Computed values

Within DFT (r2SCAN), CoGe4Ir (P4/mmm) is found to have a states at Fermi level with spin-orbit coupling of 0.41 per eV per atom.
Within DFT (r2SCAN), CrAg8 (I4/mmm) is found to have a field gradient Vzz (Cr) of -0.36 ×10²¹ V/m², a field gradient's asymmetry (Cr) of 0.00, a quadrupole coupling size (Cr) of 1.31 MHz and a highest NQR line (Cr) of 0.657 MHz.
Cd3F12Fr4Na (Im-3m) was studied in DFT (r2SCAN), where its net magnetic moment equals 0.05 μB per atom.
Within DFT (r2SCAN), Ca2Pt3CuGa4 (P-4m2) is found to have a colour CIELAB (L*) of 85, a colour CIELAB (a*) of 0.00, a colour CIELAB (b*) of 8 and a colour CIELAB (C*) of 8.
Within DFT (r2SCAN), Ge5V3 (Pnna) is found to have a mean Bader charge (V) of 0.94 e and a mean Bader charge (Ge) of -0.57 e.
Within DFT (r2SCAN), As2BaPd6 (P4/mmm) is found to have a width of hyperbolic range of 0.00 eV and a mean interband ε2 from 800 to 2500 nm of 38.
Within r²SCAN+rVV10, AcPuTe2 (R-3m) is found to have a volume of 34.3 Å³ per atom.
Within r²SCAN+rVV10, Sr2IrCu (R3m) is found to have an interband ε2 (3 eV) of 8.5 and an interband ε2 (5 eV) of 2.9.